DFT results

Measurements on CaO6I2 (P21/c) find a formation enthalpy of -239.6 kcal/mol (298 K). r2SCAN+rVV10 predicts that monoclinic CaO₆I₂ in C2/c, no. 15 has a heat of formation of -1.24 eV/atom.
PET-OMat-S (machine-learned potential) gives monoclinic VPt₄ in C2/m, no. 12 a Debye characteristic temperature from elastic data of 287.4 K.
GGA-PBEsol gives hexagonal Bi₃CuSiSe₇ in P6₃, no. 173 a theoretical VBM–CBM gap of 0.96 eV.
LDA (VWN) predicts that cubic TaTe₂ in Pa-3, no. 205 (remark: doubtful: it includes the strain energy of another functional's geometry) has an energy relative to the P63/mmc phase of 389.1 meV per atom.
r2SCAN meta-GGA gives rhombohedral RhFeNi₂O₆ in R3, no. 146 (ordered R3 structure with 75% unlike-atom pairs) a V/N of 9.7 Å³ per atom.
MACE-MPA-0 (machine-learned potential) gives orthorhombic Zr₆MnAu in Pmmm, no. 47 a V/N of 20.9 Å³ per atom.
GGA-PBEsol predicts that orthorhombic SrPdFeP₂ in F222, no. 22 (at the lattice parameters of SrPdFeAs₂) has a ⟨d_NN⟩ of 2.569 Å and an average of the 4 shortest interatomic distances from the P site of 2.371 Å.
EAM (force field) predicts that FePtPd3Cu3 in Pmm2 has a bulk modulus B of 145 GPa.
GGA-PBEsol predicts that tetragonal NbPt₂Ni in I4/mmm, no. 139 (at the lattice parameters of HfPt₂Ni) has a total magnetic moment per atom of 0.00 μ_B/atom.
GGA-PBEsol predicts that orthorhombic Hf₃Zn₅ in Pmmm, no. 47 has a heat of formation of -0.18 eV/atom.
MVS predicts that cubic Cu₃Ge in Pm-3m, no. 221 has a density of states within about 0.2 eV of the Fermi energy of 0.289 states/eV per atom and a mean Fermi velocity ⟨v_F⟩ of 10.47 10⁵ m/s.
r2SCAN meta-GGA predicts that orthorhombic Ag₂CdGeS₂Se₂ in Fmm2, no. 42 has a heat of formation of -0.41 eV/atom.